We ran r2SCAN on HSE06 geometries on Cu on the Hf site (Cu_Hf) in zircon-type hafnium silicate (charge -1, spin 1, about C2v symmetry, nucleus: O with 1 Si at 1.63 Å, 1 Cu at 1.99 Å and 1 Hf at 2.26 Å, 1.99 Å from the atom with the most spin, mean of 2 alike) (remark: in a test radical the isotropic part was over 25% off the all-electron value) and found that its ¹⁷O isotropic hyperfine coupling constant is -35.7 MHz and its ¹⁷O anisotropic hfi parameter (A∥ − a)/2 is -10.4 MHz.